Calculated properties

Calculations on CuYGdO$_{4}$ (Cmcm, no. 63) with HSE06 hybrid DFT (remark: doubtful: it includes the strain energy of another functional's geometry) yield a ΔE$_{mix}$ vs. I4/mmm Gd$_{2}$CuO$_{4}$ and I4/mmm Y$_{2}$CuO$_{4}$ of 1.525 meV/atom.
With DFT (PBEsol), we obtain for Ag$_{\mathrm{Rh}}$ (next to 6 Al and 3 U) in AlRhU (P$\bar{6}$2m, no. 189) (sublattice concentration 1/9) a mean density of states in a window of roughly ±0.4 eV centred on E$_{F}$ of 1.731 states/eV per atom, a near-E$_{F}$ spin polarization of 55.07 %, a total spin moment m$_{s}$ of the cell of 16.43 μ_B and a largest local magnetic moment (spin contribution) of 1.690 μ_B.
With PBEsol+DMFT, we obtain for Cr$_{5}$TlSe$_{8}$ (P$\bar{1}$, no. 2) a largest persistent d-electron local moment in the paramagnet of 3.205 μ_B and a largest equal-time local magnetic moment of any d shell of 3.416 μ_B.
With SevenNet-l3i5+D3(BJ) (machine-learned potential), we obtain for Pb$_{\mathrm{La}}^{0}$ in PbLa$_{2}$I$_{2}$ (P$\bar{3}$m1, no. 164) (35-atom supercell, referenced to the pure elements) an E$_{form}$ of 2.08 eV.
Calculations on P$_{\mathrm{Se}}$ in 2H-niobium(IV) selenide (P6$_{3}$/mmc, no. 194) (sublattice concentration 1/36) with BEEF-vdW (remark: doubtful: the cells may differ in a second way, such as a distortion that only some of them made, so their differences needn't come from the stated change) yield a mean density of states in a window of roughly ±0.4 eV centred on E$_{F}$ of 0.626 states/eV per atom.
Calculations on In$_{\mathrm{i}}^{0}$ in Al$_{4}$In$_{4}$As$_{3}$Sb$_{5}$ (Cm, no. 8) (32-atom host supercell) with TASK yield a calculated largest gap near E$_{F}$ of 0.511 eV and a calculated E$_{LUMO}$ − E$_{HOMO}$ of 0.000 eV.
With rev-vdW-DF2, we obtain for Ni$_{\mathrm{Cu}}$ (7-fold site) in Cu$_{3}$SrGe$_{2}$ (P6$_{3}$/mmc, no. 194) (sublattice concentration 1/18) a mean density of states in a window of roughly ±0.4 eV centred on E$_{F}$ of 0.391 states/eV per atom.
Calculations on Al$_{5}$P$_{2}$Sb$_{3}$ (11$\bar{2}$0) (R3m, no. 160) (8.3 Å thick layer) with HSE06 hybrid DFT yield a calculated bandgap of 1.47 eV.
Experimentally, bulk ZnTe (phase not stated) has a band gap of 2.26 eV (300 K, direct; zincblende and wurtzite not distinguished). Calculations on a two-dimensional (2D) nanosheet of ZnTe (zinc telluride) (R$\bar{3}$m, no. 166) (thickness 1 layer) with DFT-LDA yield a calculated bandgap of 1.21 eV.
With DFT (PBEsol), we obtain for the (11-20) surface of CuGeAsS (R3m) (9.6 Å film) an E$_{surf}$ of 0.62 J m⁻².
With rVV10, we obtain for a neutral Hf vacancy in HfZr2SnSe8 (P-3m1) (48-atom cell, from the pure elements) (remark: doubtful: the cell, or its vacuum, may be too small for this result) an E$_{form}$ of 6.00 eV.
With LDA+U, we obtain for Te$_{\mathrm{I}}$ in NpOI (P4/nmm, no. 129) (sublattice concentration 1/8) (remark: doubtful) a mean density of states in a window of roughly ±0.4 eV centred on E$_{F}$ of 0.390 states/eV per atom and a near-E$_{F}$ spin polarization of 94.61 %.
With DFT-LDA, we obtain for Pb$_{5}$SSe$_{2}$Te$_{2}$ (100) (Imm2, no. 44) (8.8 Å thick layer) (remark: doubtful: it includes the strain energy of another functional's geometry) an E$_{surf}$ of 0.47 J m⁻².
With HISS, we obtain for a (010)-oriented surface of LiO$_{3}$ (lithium ozonide) (Imm2, no. 44) (9.9 Å thick layer) a mean density of states in a window of roughly ±0.2 eV centred on E$_{F}$ of 0.136 states/eV per atom.
With r2SCAN+SOC, we obtain for As$_{\mathrm{Ru}}$ in pyrite-type ruthenia (sublattice concentration 1/8) a substitution energy E$_{sub}$ of 1.21 eV.
With DFT (PBEsol), we obtain for Ag$_{2}$PdPt$_{5}$ (C2/m, no. 12) a mean density of states in a window of roughly ±0.4 eV centred on E$_{F}$ of 1.206 states/eV per atom.